ωB97M-V/C-PCM//B3LYP-D4 run on oxidative reaction of the HO₂⁻ ion with the Ge–Ge linkage of Ge(GeH₃)(OH)F–GeH₃ (a molecular model of germanium) in aqueous medium, explicit solvation by 3 extra waters, 1 molar etchant, oxidation in more than one elementary step (remark: this method missed its lab check; probably too high, as this functional overestimates saddles with a long O-O bond; ωB97M-V's barriers for Ge and SiGe are far above those from measured etch rates) finished: largest free energy barrier at 25 °C measured from the reactants or any preceding minimum = 81.4 kJ/mol, log₁₀(k_TST/s⁻¹) per bond (25 °C, [etchant] = 1 M) = -1.5
HSE06 hybrid DFT run on monoclinic ZrO₂ [P2₁/c], Cl–Sr defect pair (ClO–SrZr), charge -2, spin 1/2, on the O site with 3 Zr at a mean 2.09 Å, about C1 symmetry, nucleus: Zr with 7 O at 2.05 to 2.27 Å, 5.57 Å from the atom with the most spin (remark: hardly checked against measurements for such a metal; the orbital term is left out, and may be large; the isotropic part lacks core polarization) finished: Zr-91 spin-dipolar hyperfine constant A_dip (A∥ = A_iso + 2A_dip) = 0.30 MHz
r2SCAN on HSE06 geometries run on alpha-Al2O3 [R-3c], Ca on Al's site next to Hf on Al's site, charge +1, spin 1/2, about C1 symmetry, nucleus: O with 4 Al at 1.84 to 1.98 Å, 2.79 Å from the atom with the most spin finished: ¹⁷O quadrupolar coupling constant C_Q = 1.92 MHz, net unpaired spin inside the atomic Voronoi polyhedron = 0.030 electrons
LAK on r2SCAN+rVV10 geometries run on HfS₂ (P-3m1) with 4.17% of the Hf sites occupied by Nb (6.2×10²⁰ cm⁻³), bulk layered crystal, periodic array of neutral dopants, at the undoped r2SCAN+rVV10 lattice, site symmetry 2/m, no spin-orbit coupling (remark: not checked against measurements; another form is close in energy, and other methods may prefer it) finished: calculated average energy of the second-lowest in-gap majority-spin Nb d state, referenced to the valence band maximum = 1.43 eV, calculated bottom of the second-lowest majority-spin Nb d level in the gap (above the valence band edge) = 1.31 eV, calculated top of the second-lowest majority-spin Nb d level in the gap (above the valence band edge) = 1.50 eV, occupation of the second-lowest Nb d gap level in the majority-spin channel = 0.0 %, share on Nb of the second-lowest majority-spin Nb d level in the gap = 57 %
LAK on r2SCAN geometries run on amorphous In-Ga-Zn-O (In:Ga:Zn = 1:4:1), Ga atom (neighbours O at 1.87, 1.88, 1.91, 1.94 and 2.30 Å; nearest metal Zn at 2.98 Å; 2.84 Å from the defect) at interstitial H (charge +1; as a hydroxyl; nearest metals Ga at 2.3 Å, In at 2.5 Å, In at 2.5 Å, Ga at 2.6 Å and Ga at 2.8 Å) (remark: such values missed their lab check; a learned potential made the glass) finished: ⁷¹Ga quadrupole coupling constant (C_Q) = -18.2 MHz, asymmetry η_Q of the quadrupole coupling tensor = 0.38
RPBE run on single Mn atom adsorbed on the distorted bare (100) surface of cubic TaN (remark: the same calculation in r2SCAN+rVV10 missed its lab check on metal adatoms; a soft, vacancy-free slab, unlike the real crystal) finished: E_ads (vs. isolated atom, negative = bound) = -1.603 eV
r2SCAN-D4/SMD//B3LYP-D4 run on the aqueous cleavage of the Si-O bond of Si(OSiH3)3-OH (a cluster model of SiO2) by water (helped by HF), 3 further explicit waters, etchant at 1 mol/L, associative path (remark: this method missed its lab check) finished: free energy of the pre-reaction complex with respect to the isolated reactants at 25 °C = 16.5 kJ/mol, ΔG_TS1 vs. isolated reactants (Si–O bond making plus 3 H transfers, T = 25 °C) = 71.5 kJ/mol, Gibbs free energy change for forming the intermediate adduct from the separated reactants at 25 °C = 57.6 kJ/mol, ΔG(isolated reactants → transition state 2) for cleavage of the Si–O bond at 25 °C = 62.3 kJ/mol, ΔG of the product complex vs. separated reactants (25 °C) = 22.5 kJ/mol
BEEF-vdW on rev-vdW-DF2 geometries run on bare Ta(110), ordered monolayer of the carboxylic acid C12H24O3 (R-COOH → RCOO* + ½ H2, R = 11-hydroxyundecyl), 5.21 molecules per nm², 2 per cell (remark: not checked against measurements) finished: bare-substrate work function = 5.01 eV
HSE06 on r2SCAN geometries run on amorphous In-Ga-Zn oxide (In:Ga:Zn = 2:1:3), In atom (bonded to 5 O; 2.80 Å from the defect) at an O vacancy holding two H (charge 0; as two H on metals; the missing O was bonded to 4 In; nearest metals In at 2.2 Å, In at 2.3 Å, In at 2.4 Å, In at 2.8 Å and Zn at 3.0 Å) (remark: such values missed their lab check, which had only other elements; a learned potential made the glass; the sign means little, as η is near 1) finished: QCC C_Q for In-115 = -369 MHz
CCSD(T)//ωB97X-D3(BJ) run on gas-phase dissociative ionization e⁻ + BCl2(StBu) → BCl(StBu)⁺ + Cl + 2 e⁻ (remark: not checked against measurements) finished: thermochemical reaction threshold ΔE(0 K) = 11.40 eV
harmonic transition-state theory on RPBE//rev-vdW-DF2 run on ring ligand loss from adsorbed Ni(cyclo[CCHCHCHCH])(CH₂CHCH₂) to give Ni(CH₂CHCH₂)* and cyclo[CCHCHCHCH]* on the Al termination of Ni₂Al₃(10-11) (remark: an adsorbate's ring lies on the surface, and has nearly left its metal) finished: log₁₀ of the forward rate constant k_f (s⁻¹) at 200 °C = 9.7, log₁₀ of the forward rate constant k_f (s⁻¹) at 300 °C = 10.2, log₁₀ of the forward rate constant k_f (s⁻¹) at 400 °C = 10.6
r2SCAN+rVV10 run on α-cristobalite SiO₂(101) surface with 4.9 single silanol groups/nm², reaction O-H* + Ge2H6 → O-GeH3* + GeH4 (first ligand exchange; GeH3 = germyl), simulation box cross-sectional area: 1.63 nm2 finished: saddle-point distance R(H···Ge) of the bond formed in the reaction = 2.24 Å, saddle-point distance R(Ge···O) of the bond formed in the reaction = 2.06 Å, saddle-point distance R(O···H) of the bond broken in the reaction = 1.01 Å, Ge-Ge distance at the transition state (a bond that the reaction breaks) = 2.94 Å
HSE06 on r2SCAN geometries run on InAlP₂ (P-4m2) at a substitutional Zn doping level of 1.4×10²¹/cm³ (12.5% of Al positions), non-SOC calculation, ordered alloy host at its undoped r2SCAN lattice constants, periodic neutral impurity array (remark: this method missed its lab check) finished: calculated change in E_g on adding as many holes to the undoped host in jellium = 0.011 eV, optical mass m_opt with the acceptors replaced by host atoms and jellium at the same hole count = 0.664 m0, unscreened plasma energy of the pristine host with as many holes and a uniform compensating background charge = 1.68 eV
HSE06 hybrid DFT run on ordered Sc₀.₁₂₅Al₀.₈₇₅N [Cm], substitutional K on the Sc site (KSc), chemically ordered alloy finished: emission linewidth at 300 K for electron capture by the -1 charge state = 0.63 eV
r2SCAN meta-GGA run on an extra W atom in hydrogenated amorphous silicon carbide (SiC:H) with 42% H, charge +3, mean over cells' lowest sites (remark: this method missed its lab check; the glass is a bond-switching model; charge or spin leaves the guest in some cells) finished: distance between W and the closest atom = 1.78 Å
DD-RSH-CAM run on ordered In₀.₂₅Al₀.₇₅As [P-43m], substitutional Ta on the In site (TaIn), chemically ordered alloy finished: E_ZPL (electron capture, initial charge +1) = 1.31 eV, relaxation energy for electron capture in charge state +1 = 0.13 eV, average phonon energy ⟨ħω⟩ for electron trapping at a defect of charge +1 = 35 meV, lower limit on the Huang–Rhys factor for electron capture by a center of charge +1 = 3.8, classical activation energy for non-radiative electron capture by a centre of charge +1 = 2.62 eV, emission maximum assuming radiative electron capture by a center of charge +1 = 1.18 eV
r2SCAN+rVV10 run on ferroelectric Pca2_1 Hf₀.₅Zr₀.₅O₂(001) film sandwiched between N-terminated HfN(111) electrodes under short-circuit conditions, 8 cation planes, ordered alloy model, HfN in the rock-salt structure strained to fit the film, abrupt interfaces with a single polar domain, P counted from cubic fluorite, plane numbering from the interface the polarization is directed away from (remark: not checked against measurements; the electrode is strained by up to 5.3%; an electrode reconstructed) finished: out-of-plane polar cation–anion displacement in cation layer 2 = 0.25 Å, out-of-plane polar cation–anion displacement in cation layer 3 = 0.27 Å, out-of-plane polar cation–anion displacement in cation layer 4 = 0.26 Å, out-of-plane polar cation–anion displacement in cation layer 5 = 0.27 Å, out-of-plane polar cation–anion displacement in cation layer 6 = 0.26 Å, out-of-plane polar cation–anion displacement in cation layer 7 = 0.27 Å
transition-state theory with Eckart tunneling on PW6B95-D3(BJ)//ωB97X-D3(BJ) run on gas-phase oxidative addition of HI to Pt(CH₃)₂(CO)₂ to form PtH(CH₃)₂I(CO)₂ (remark: the same calculation in ωB97M-V missed its lab check on rates; may be far slower at low pressure) finished: log₁₀ of the second-order rate constant (cm³ molecule⁻¹ s⁻¹) in the infinite-pressure limit at 100 °C = -24.6, log₁₀ of the second-order rate constant (cm³ molecule⁻¹ s⁻¹) in the infinite-pressure limit at 200 °C = -22.2, log₁₀ of the second-order rate constant (cm³ molecule⁻¹ s⁻¹) in the infinite-pressure limit at 300 °C = -20.7, log₁₀ of the second-order rate constant (cm³ molecule⁻¹ s⁻¹) in the infinite-pressure limit at 400 °C = -19.6
PBEsol on r2SCAN+rVV10 geometries run on short-circuited metal/ferroelectric/metal stack of wurtzite Al₀.₆₇Sc₀.₃₃N (0001) on Pt(111), topped by Pd(111), 8 cation planes thick, ordered alloy with zigzag chains of the rarer cation, fcc Pt and fcc Pd strained to fit the film, abrupt single-domain model, polarized toward the top interface (remark: the same calculation in HSE06 missed its lab check) finished: electron barrier Φ_e at the interface with negative bound polarization charge = 1.51 eV, φ_Bn at the interface where P points from the film into the electrode = 1.50 eV, hole Schottky barrier height with polarization pointing away from the interface = 1.27 eV, depth of the valence-band maximum below the electrode Fermi level (P toward the interface) = 1.28 eV
PBEsol (partly with r2SCAN force constants) + T-matrix and Boltzmann transport run on InAs, interstitial Al atom (Alᵢ), charge +3, defect conc. 1E20 cm-3, w/o free-carrier scattering (remark: the same calculation in r2SCAN missed its lab check on dopants that give free carriers; the defect's scattering is probably a little low; the host's gap nearly or wholly closes in this functional) finished: average phonon-defect scattering rate at 0.5 THz = 0.064 ns⁻¹, average phonon-defect scattering rate at 1 THz = 11 ns⁻¹, average phonon-defect scattering rate at 1.5 THz = 79 ns⁻¹, average phonon-defect scattering rate at 2 THz = 63 ns⁻¹
rev-vdW-DF2 run on clean Ru(0001), band of the antisymmetric C-H stretch of CH3 bonded to three Ru (2 modes per cell) at the reacting site after the step NMe2* → NMe* + CH3* (earlier: NMe2 is adsorbed alone), computational cell 1.0 nm² in area (remark: such values missed their lab check in r2SCAN+rVV10; the product may have lower forms) finished: harmonic freq. (intensity-weighted avg.) = 2755 cm^-1
rev-vdW-DF2 run on AbC AbC-stacked parallel bilayer of CdI₂-structured ZnBr₂ on ZrSe₂, stacking written from the bottom layer up, anion sites capitalized, lattice mismatch fully accommodated by strain (remark: not checked against measurements) finished: VB edge position relative to E_vac on the upper side = -5.621 eV, conduction band minimum relative to the top vacuum level = -5.245 eV
HSE06 hybrid DFT run on H_i near the SiO₂/Si-strained Si₀.₅Ge₀.₅(001) interface, on the a-SiO₂ side, 0.6 Å from interface 1, bonds to Si: 2 at charge +1, 1 at charge -1 (remark: one site in one model; its rebonding leaves an atom further out short of a bond; this method missed its lab check) finished: defect effective U parameter centered on charge state 0 = -0.18 eV
r2SCAN on r2SCAN+rVV10 geometries run on bare CoSi₂(111) slab whose topmost trilayer is Si–Co–Si, Br atom (bonded to Si and Co of the surface; one of 2 alike) of reacted SiBr4 (split into Br2Si (on Co and Si) and 2 × Br (on Co and Si)), 0.91 nm⁻² coverage (remark: other products may be lower) finished: initial-state Bader charge of Br (no core hole) = -0.53 e, Bader charge on core-ionised Br, counting the hole's positive charge = -0.02 e, change in adsorbate Bader electron population from the ground state to the core-hole state (overestimates electron transfer) = 0.58, spread of the Br 3d5/2 initial-state shifts across like atoms (highest minus lowest) = 0.07 eV